DFT results

Calculations on Ga4PtRh3Sr2 [P-4m2, #115] with r²SCAN yield a mean Bader charge (Sr) of 1.41 e, a mean Bader charge (Rh) of -0.97 e, a mean Bader charge (Pt) of -1.09 e and a mean Bader charge (Ga) of 0.29 e.
Calculations on C8H10Cl3PTi [P-1] with r2SCAN+rVV10 yield a mean Bader charge (Ti) of 1.93 e, a mean Bader charge (C) of -0.23 e, a mean Bader charge (P) of 1.20 e, a mean Bader charge (H) of 0.04 e and a mean Bader charge (Cl) of -0.58 e.
Calculations on RbSrBrCl2 [P4/mbm] with r2SCAN+rVV10 yield a mean Bader charge (Rb) of 0.89 e, a mean Bader charge (Sr) of 1.60 e, a mean Bader charge (Br) of -0.82 e and a mean Bader charge (Cl) of -0.83 e.
Calculations on CeNiRbS3 [Cmcm, #63] with r2SCAN+rVV10 yield a mean Bader charge (Rb) of 0.82 e, a mean Bader charge (Ce) of 1.90 e, a mean Bader charge (Ni) of 0.53 e and a mean Bader charge (S) of -1.08 e.
With r²SCAN, we obtain for aragonite-type lanthanum borate a mean Bader charge (La) of 2.26 e, a mean Bader charge (B) of 2.39 e and a mean Bader charge (O) of -1.55 e.
Calculations on Pb3CrO6 [Cmc21] with r2SCAN+rVV10 yield a mean Bader charge (Pb) of 1.41 e, a mean Bader charge (Cr) of 2.15 e and a mean Bader charge (O) of -1.06 e.
Calculations on TaPd2Au [Pmmm] with r²SCAN yield a mean Bader charge (Ta) of 1.35 e, a mean Bader charge (Pd) of -0.46 e and a mean Bader charge (Au) of -0.43 e.
With r²SCAN, we obtain for AuFeMn2N [P4/mmm, #123] a mean Bader charge (Mn) of 1.05 e, a mean Bader charge (Fe) of 0.75 e, a mean Bader charge (Au) of -1.23 e and a mean Bader charge (N) of -1.61 e.
Calculations on Fe7O8 [P-1, #2] with r2SCAN+U yield a mean Bader charge (Fe) of 1.57 e and a mean Bader charge (O) of -1.37 e.
With r²SCAN, we obtain for Au3Sr2Zn [Fmmm, #69] a mean Bader charge (Sr) of 1.44 e, a mean Bader charge (Au) of -0.97 e and a mean Bader charge (Zn) of 0.02 e.
Calculations on Ca2N2NiRh [Pmmm, #47] with r²SCAN yield a mean Bader charge (Ca) of 1.45 e, a mean Bader charge (Ni) of 0.11 e, a mean Bader charge (Rh) of -0.16 e and a mean Bader charge (N) of -1.42 e.
With r2SCAN+rVV10, we obtain for CeK3Se6Y2 [C2/m, #12] a mean Bader charge (K) of 0.80 e, a mean Bader charge (Ce) of 1.81 e, a mean Bader charge (Y) of 1.98 e and a mean Bader charge (Se) of -1.36 e.
Calculations on Al5Cu7Ti [Imm2, #44] with r²SCAN yield a mean Bader charge (Ti) of 1.29 e, a mean Bader charge (Cu) of -0.95 e and a mean Bader charge (Al) of 1.08 e.
Calculations on Ga2MgPd2Sr [P-3m1, #164] with r²SCAN yield a mean Bader charge (Sr) of 1.41 e, a mean Bader charge (Mg) of 1.59 e, a mean Bader charge (Pd) of -1.29 e and a mean Bader charge (Ga) of -0.21 e.
With r²SCAN, we obtain for AgBa4N [P21/c, #14] a mean Bader charge (Ba) of 0.81 e, a mean Bader charge (Ag) of -1.29 e and a mean Bader charge (N) of -1.85 e.
Calculations on O6PdWYb2 [C2/m, #12] with r2SCAN+U yield a mean Bader charge (Yb) of 1.93 e, a mean Bader charge (Pd) of 0.59 e, a mean Bader charge (W) of 3.15 e and a mean Bader charge (O) of -1.27 e.
With r²SCAN, we obtain for Ca4Ag3In [R-3m] a mean Bader charge (Ca) of 1.34 e, a mean Bader charge (Ag) of -1.28 e and a mean Bader charge (In) of -1.51 e.
Calculations on CaCuGe [Pnma, #62] with r²SCAN yield a mean Bader charge (Ca) of 1.36 e, a mean Bader charge (Cu) of -0.42 e and a mean Bader charge (Ge) of -0.94 e.
Calculations on Au3Ba2IrSn4 [P-4m2, #115] with r²SCAN yield a mean Bader charge (Ba) of 1.33 e, a mean Bader charge (Ir) of -1.06 e, a mean Bader charge (Au) of -1.00 e and a mean Bader charge (Sn) of 0.35 e.
With r2SCAN+rVV10, we obtain for Hg3MgTe4 [Pmn21, #31] a mean Bader charge (Mg) of 1.59 e, a mean Bader charge (Hg) of 0.19 e and a mean Bader charge (Te) of -0.54 e.
With r²SCAN, we obtain for Al2C2Sr [P-3m1, #164] a mean Bader charge (Sr) of 1.35 e, a mean Bader charge (Al) of 2.29 e and a mean Bader charge (C) of -2.96 e.
Calculations on O5S2Sm2Ti2 [I4/mmm, #139] with r²SCAN yield a mean Bader charge (Sm) of 2.06 e, a mean Bader charge (Ti) of 2.33 e, a mean Bader charge (O) of -1.24 e and a mean Bader charge (S) of -1.29 e.
Calculations on Cu2PdPt [P4/mmm, #123] with r²SCAN yield a mean Bader charge (Pd) of -0.24 e, a mean Bader charge (Pt) of -0.44 e and a mean Bader charge (Cu) of 0.34 e.
With r2SCAN+rVV10, we obtain for C7H15BrN2O [P21, #4] a mean Bader charge (C) of 0.35 e, a mean Bader charge (H) of 0.12 e, a mean Bader charge (O) of -1.17 e, a mean Bader charge (N) of -1.18 e and a mean Bader charge (Br) of -0.74 e.